Hg8Cd7MoTe8S8 in P1 / r2SCAN+rVV10 / calculated band gap E_g: 0.06 eV
rhombohedral magnesium niobium oxide (Mg₃Nb₂O₈) in R3̄m / HSE / calculated band gap E_g: 6.07 eV
tetragonal potassium magnesium arsenide (KMgAs) in P4/nmm / HSE / calculated band gap E_g: 1.96 eV
tetragonal sodium magnesium arsenide (NaMgAs) in P4/nmm / HSE / calculated band gap E_g: 1.80 eV
monoclinic strontium iron tungstate in P2₁/c / HSE / calculated band gap E_g: 2.12 eV
PtIn in C2/m / r²SCAN / calculated band gap E_g: 0.00 eV
chalcopyrite silver aluminium selenide / r2SCANh / calculated band gap E_g: 2.41 eV; vs measured: band gap 2.55 eV (chalcopyrite)
monoclinic GdO₂H₂Cl in P2₁/m / HSE / calculated band gap E_g: 6.16 eV
orthorhombic Pr-Ni-Tl compound Pr₂Ni₂Tl in Cmmm / r²SCAN (remark: 4f levels left out) / calculated band gap E_g: 0.00 eV
orthorhombic bismuth indium sulfide (BiInS₂) in Cmcm / HSE / calculated band gap E_g: 0.00 eV
hexagonal Ce-Ni-Zn compound CeNi₃Zn₂ in P6/mmm / r²SCAN / calculated band gap E_g: 0.00 eV
monoclinic Li₂B₂Se₅ in C2/c / r2SCAN+rVV10 / calculated band gap E_g: 1.93 eV